With r²SCAN-D4//ωB97X-D3(BJ), we obtain for gaseous CoHBr(CO)2(NO) (remark: spin-contaminated) a S–T gap (E_triplet − E_singlet) of 89.4 kJ mol⁻¹.
Calculations on gaseous Ir(SiH3)2Cl3 with PW6B95-D3(BJ)//ωB97X-D3(BJ) (remark: a species has a lower, rearranged form; strong spin-orbit coupling is left out) yield a S–T gap (E_triplet − E_singlet) of 28.4 kJ mol⁻¹.